Simulation summary

Calculations on MgZn2N2 (P-3m1) with HSE06 yield a net spin moment of 0.0 μB/atom.
Calculations on Pt2SbTe (R3m, rhombohedral) with r2SCAN+rVV10 yield a net spin moment of 0.0 μB/atom.